Calculated properties

[r2SCAN+rVV10 shifted to the HSE06 gap] K₃Bi₂NpS₆ (C2/m): calculated absorption onset relative to the band gap = 0.52 eV, lowest photon energy with direct absorption coefficient α_dir ≥ 10 μm⁻¹ = 3.73 eV, direct contribution to the absorption coefficient at 589 nm = 0.00 per μm, η_max of an ideal 0.5 μm thick solar cell (direct transitions only) = 9.5 %
[r2SCAN+rVV10] SrCaMgCl6 (P-31c): Ca NQCC (absolute value) = 0.819 MHz, highest Ca NQR frequency = 0.176 MHz, V_zz(Mg) = -0.032 ×10²¹ V/m², electric field gradient asymmetry η at the magnesium nucleus = 0.00, Mg NQCC (absolute value) = 0.155 MHz, highest Mg NQR frequency = 0.046 MHz
[r2SCAN shifted to the HSE06 gap] Tl₂AgF₇ (Cmmm): long-wavelength limit of the optical refractive index n_∞ = 1.64, high-frequency dielectric constant ε_∞ = 2.70, index of refraction n for 589 nm light = 1.67, Δn(λ → ∞) = 0.043, optical anisotropy Δn (589 nm) = 0.048, Abbe coefficient = 29
[r²SCAN] Y₅PdAl₄ (P4/mmm): reflectivity at 450 nm = 56 %, reflectivity at 550 nm = 59 %, reflectivity at 633 nm = 60 %, reflectivity at 650 nm = 60 %
[HSE06] CuP₂O₆ (C2/c): calculated E_g = 4.74 eV
[r²SCAN] HfZr₂In (P4/mmm) (remark: metallic, and in good metals electrons carry most of the heat): bulk/shear modulus ratio = 1.77, longitudinal wave velocity = 4.49 km/s, transverse elastic wave velocity v_t = 2.55 km/s, average speed of sound = 2.84 km/s, Debye temperature θ_D = 301 K, κ_min = 0.68 W m⁻¹ K⁻¹
[r²SCAN] Nb₅Si₃B (P6₃/mcm): shear modulus G = 136 GPa, modulus of elasticity = 337 GPa, Poisson ratio = 0.24, ρ = 6.99 g cm⁻³, bulk modulus = 213 GPa, universal anisotropic index = 0.01
[r2SCAN+rVV10] AgIn5S8 (C2): mean Bader basin volume V_Bader of Ag = 22.1 Å3, mean Bader basin volume V_Bader of In = 18.9 Å3, mean Bader basin volume V_Bader of S = 29.6 Å3